First-principles data

Calculations on substitutional Re on the Al site at the 1/2⟨110⟩ edge dislocation in Al (space group Fm-3m) (b = 1/2⟨110⟩, line direction ⟨112⟩, slip plane (111), defect spacing of 9.8 Å along the line) with DFT (PBEsol) yield a shortest interatomic distance to Re in the bulk crystal of 2.75 angstrom and a Lowdin charge of Re, bulk of 0.10 e.
With DFT (PBEsol), we obtain for Re on Cu's site at the 1/2⟨110⟩ edge dislocation in Cu (space group Fm-3m) (Burgers vector 1/2⟨110⟩, line along ⟨112⟩, glide plane (111), one defect per 8.7 Å of line) a d_NN(Re) at the dislocation core of 2.52 angstrom, a net charge of Re at the dislocation core from Löwdin population analysis of -0.58 e, a core-centre distance of the minimum-energy site of 5.2 angstrom and a ΔV/V (Voronoi) of its most favorable site in the clean core of 3.7 %.